fluorinated m-HfO2(-111) at a coverage of 18.3 F atoms nm⁻², surface Hf atom (bonded to 4 F and 4 O; 2.2 Å below the adsorbate-free surface's top heavy atom) beside intact adsorbed W(CO)6, coverage = 0.76/nm2 by HSE06 ΔSCF on r2SCAN+rVV10 geometries (remark: its lab check passed, but had no case like this; the surface is metastable, as it has a lower form; its calibration, in a metal, may not carry over; a bond of the surface opens; less sure, as electrons probably drifted into a level that the hole pulls down; less sure for a transition metal in a compound) => Hf 4f7/2 core-level binding energy (CLBE, from the surface's pre-adsorption vacuum level, aligned to one measured peak) 24.89 eV